{"compound": "rhombohedral AlBNAs", "space_group": "R3m", "method": "PBEsol", "lowest optical phonon at the zone centre (negative if imaginary) [cm⁻¹]": 151.2}
{"compound": "RhO2", "system": "two-dimensional structure, biaxial in-plane strain ε = +2%", "method": "PET-OMat-S (machine-learned potential)", "lowest optical phonon at the zone centre (negative if imaginary) [cm⁻¹]": 444.1}
{"compound": "rhombohedral Ti2NiFeO6", "space_group": "R3", "method": "SevenNet-0 (machine-learned potential)", "lowest optical phonon at the zone centre (negative if imaginary) [cm⁻¹]": 143.8}
{"compound": "hexagonal TiZrN2", "space_group": "P-6m2", "method": "PET-OMAD-S (machine-learned potential)", "lowest optical phonon at the zone centre (negative if imaginary) [cm⁻¹]": 200.3}